Simulation summary

Compound; Space group; Functional; Remark; Result
CdGe5Mo2O12; P312; r2SCAN+U; -; "largest atomic moment 1.67 μB; magnetisation 0.00 T; lead of parallel spins over the best other order -423.9 meV per magnetic atom"
Mo3BN5; P1; r²SCAN; -; "largest atomic moment 0.80 μB; magnetisation 0.03 T; size of the spin polarisation at Fermi level 50 %"
Ce2MnSe4; P21; r²SCAN; the magnetic order is undecided; "largest atomic moment 4.17 μB; magnetisation 0.06 T; lead of parallel spins over the best other order -13 meV per magnetic atom"
Zn2MnHf; Pmm2; r²SCAN; -; "largest atomic moment 3.93 μB; magnetisation 0.00 T; size of the spin polarisation at Fermi level 0.00 %; lead of parallel spins over the best other order -36 meV per magnetic atom"
VGd; P4/nmm; r²SCAN; -; "largest atomic moment 7.32 μB; magnetisation 1.88 T; size of the spin polarisation at Fermi level 26 %"
MgWMo2Se6; Cmcm; r2SCAN+rVV10; -; "largest atomic moment 1.76 μB; magnetisation 0.00 T; lead of parallel spins over the best other order -211 meV per magnetic atom"
Mn4N3; R-3m; r²SCAN; -; "largest atomic moment 3.53 μB; magnetisation 0.00 T; size of the spin polarisation at Fermi level 0.00 %; lead of parallel spins over the best other order -553 meV per magnetic atom"
AlFeRu2; P4/mmm; r²SCAN; -; "largest atomic moment 3.13 μB; magnetisation 0.00 T; size of the spin polarisation at Fermi level 0.00 %; lead of parallel spins over the best other order -28 meV per magnetic atom"
Mn5Zn3O8; R-3m; r2SCAN+U; -; "largest atomic moment 4.26 μB; magnetisation 0.35 T; lead of parallel spins over the best other order -46 meV per magnetic atom"
IrNiCl5; Fddd; r2SCAN+U+rVV10; the magnetic order is undecided; "largest atomic moment 1.65 μB; magnetisation 0.16 T; lead of parallel spins over the best other order 0.0 meV per magnetic atom"
BaSrYCu4O8; Amm2; r²SCAN; -; "largest atomic moment 0.47 μB; magnetisation 0.00 T; size of the spin polarisation at Fermi level 0.00 %; lead of parallel spins over the best other order -37 meV per magnetic atom"
Mg2FeRuO6; R3; r²SCAN; -; "largest atomic moment 3.80 μB; magnetisation 0.23 T; lead of parallel spins over the best other order -47.4 meV per magnetic atom"
Tl5Pd14CoBH4; P4/m; r²SCAN; -; "largest atomic moment 1.24 μB; magnetisation 0.00 T; size of the spin polarisation at Fermi level 0.00 %; lead of parallel spins over the best other order -79 meV per magnetic atom"
MgCoSb2; P3; r2SCAN+rVV10; the magnetic order is undecided; "largest atomic moment 1.51 μB; magnetisation 0.12 T; size of the spin polarisation at Fermi level 18 %; lead of parallel spins over the best other order 0.0 meV per magnetic atom"
MoLa3S6; Pmc2_1; r2SCAN+rVV10; -; "largest atomic moment 1.34 μB; magnetisation 0.00 T"
VSrO3; P-3m1; r²SCAN; the magnetic order is undecided; "largest atomic moment 0.93 μB; magnetisation 0.20 T; size of the spin polarisation at Fermi level 99 %; lead of parallel spins over the best other order 0.0 meV per magnetic atom"
Zn3Pd2Mn; P4/mmm; r²SCAN; -; "largest atomic moment 3.86 μB; magnetisation 0.00 T; size of the spin polarisation at Fermi level 0.00 %; lead of parallel spins over the best other order -34 meV per magnetic atom"
Co3CuO4; P-4m2; r2SCAN+U; -; "largest atomic moment 2.43 μB; magnetisation 0.00 T; lead of parallel spins over the best other order -73 meV per magnetic atom"
Mo2HfO5; C2/m; r²SCAN; -; "largest atomic moment 0.49 μB; magnetisation 0.00 T; lead of parallel spins over the best other order -4 meV per magnetic atom"
ZnCo2Fe2Nb2Ti; P-4m2; r²SCAN; -; "largest atomic moment 1.68 μB; magnetisation 0.00 T; size of the spin polarisation at Fermi level 0.00 %; lead of parallel spins over the best other order -68 meV per magnetic atom"
Pd2NiO3; Pnma; r²SCAN; -; "largest atomic moment 1.49 μB; magnetisation 0.00 T; lead of parallel spins over the best other order -16 meV per magnetic atom"
Nb2CrSe4; C2/m; r2SCAN+rVV10; -; "largest atomic moment 3.23 μB; magnetisation 0.00 T; size of the spin polarisation at Fermi level 0.00 %; lead of parallel spins over the best other order -11 meV per magnetic atom"
Mo3Mn2C; P21; r²SCAN; -; "largest atomic moment 3.35 μB; magnetisation 0.40 T; size of the spin polarisation at Fermi level 10 %; lead of parallel spins over the best other order -57 meV per magnetic atom"
AlFeSb; P3m1; r2SCAN+rVV10; the magnetic order is undecided; "largest atomic moment 2.72 μB; magnetisation 0.44 T; size of the spin polarisation at Fermi level 39 %; lead of parallel spins over the best other order 0.0 meV per magnetic atom"
MoSi; Pm-3m; r²SCAN; the magnetic order is undecided; "largest atomic moment 0.14 μB; magnetisation 0.08 T; size of the spin polarisation at Fermi level 2 %; lead of parallel spins over the best other order 1 meV per magnetic atom"
Cu5NbO4; P1; r²SCAN; the magnetic order is undecided; "largest atomic moment 0.58 μB; magnetisation 0.04 T; size of the spin polarisation at Fermi level 12 %; lead of parallel spins over the best other order -26 meV per magnetic atom"
Mn2CoO5; P2_1; r2SCAN+U; -; "largest atomic moment 3.37 μB; magnetisation 0.86 T; lead of parallel spins over the best other order -24 meV per magnetic atom"
Ru2Mg4O9; P-3c1; r²SCAN; -; "largest atomic moment 1.48 μB; magnetisation 0.00 T; lead of parallel spins over the best other order -38 meV per magnetic atom"
MoSbO4; Pna2_1; r2SCAN+rVV10; the magnetic order is undecided; "largest atomic moment 0.52 μB; magnetisation 0.15 T; size of the spin polarisation at Fermi level 89 %; lead of parallel spins over the best other order 3 meV per magnetic atom"
CoNi7; Im-3m; r²SCAN; -; "largest atomic moment 2.10 μB; magnetisation 0.87 T; size of the spin polarisation at Fermi level 68 %; lead of parallel spins over the best other order 57 meV per magnetic atom"
AlSc2N3; P3m1; r²SCAN; the magnetic order is undecided; "largest atomic moment 0.40 μB; magnetisation 0.01 T; size of the spin polarisation at Fermi level 20 %"
RhCa2GeO6; P2_1/c; r²SCAN; -; "largest atomic moment 0.43 μB; magnetisation 0.00 T; lead of parallel spins over the best other order -13.7 meV per magnetic atom"